Calculated properties

Crystal; Symmetry; System; Method; Remark; Result
CsScMnBr₆ (cesium scandium manganese bromide); P312; (112̄0) slab, 3.4 Å film; HISS; -; electron affinity (EA) 2.69 eV
intermetallic Ti₂CoCu; Fm3̄m; (110) slab, 6.3 Å film; r2SCAN; -; electron work function 4.06 eV
Cu2C3S3; P-1; -; r2SCAN; -; "lattice parameter along the a axis 3.887 Å; unit-cell edge length b 8.230 Å; unit-cell edge length c 8.318 Å"
orthorhombic platinum monosilicide; Pnma; -; r2SCAN; -; electronic density of states near the Fermi level (within about 0.4 eV) 0.238 states/eV per atom
Ti4Nb2Mo; -; (001) film, about 12 Å thick ({11-20} on the underlying hexagonal axes), with Ta for the outermost Nb; r2SCAN; -; electron work function 4.02 eV
orthorhombic copper metagermanate; Pmma; Pt substituting for Ge, 1 in 8; PBEsol; not the ground state; "cell spin magnetic moment 4 μ_B; maximum local spin moment 0.634 μ_B"
AcBr₂I; Cmcm; -; HSE06; -; calculated band gap 3.78 eV
intermetallic Mg₅In; Amm2; (100) slab, 9.7 Å film; SevenNet-0 (machine-learned potential); -; surface energy σ 0.54 J/m2
intermetallic NiAgCu₃; R3m; -; r2SCAN; -; net spin moment 0.08 μ_B/atom
SrMgPdSi2; I-4m2; (100) surface, 6.3 Å film; mBEEF; -; electron work function 3.77 eV
Ti2PdCu2; P4/nmm; -; PET-MAD-S 1.6 (machine-learned potential); -; volume 14.2 Å³ per atom
HfSnS₄ (hafnium tin sulfide); Imma; -; r2SCAN; -; volume 23.5 Å³ per atom
BaSi2; C2/m; (010) surface, 6.3 Å film; MS1; -; electron work function 2.54 eV
CaLa2CrO6; R-3; -; rMS-RPBEl; -; "spin polarisation near the Fermi level 100 %; maximum local spin moment 1.985 μ_B"
intermetallic CaCu₄Al₇Pb; P1; middle pair; PBEsol; -; "electronic density of states near the Fermi level (within about 0.4 eV) 0.285 states/eV per atom; energy of the pair relative to the two isolated defects -0.243 eV"
UIr2Ge2; I4/mmm; -; LDA; not the ground state; "electronic density of states near the Fermi level (within about 0.4 eV) 1.611 states/eV per atom; spin polarisation near the Fermi level 63.97 %; maximum local spin moment 1.880 μ_B"